Computed values

We ran DFT-HSE06 on AgBiW2O8 (space group P-1) and found that its formation energy per atom is -1.67 eV atom⁻¹.

When CuPt-ordered Ga2PAs (space group R3m) (-0.5% biaxial strain in the (0001) plane) is calculated with MS0, the atomic volume is 21.4 Å³ per atom.

We ran DFT-r2SCAN on CsGaPH (space group P3m1) and found that its computed band gap is 1.83 eV.

We ran DFT-r2SCAN on MgSiO3 ilmenite (+1.5% uniaxial strain along [1-100]) and found that its average strain perpendicular to the loading direction is -0.348 %.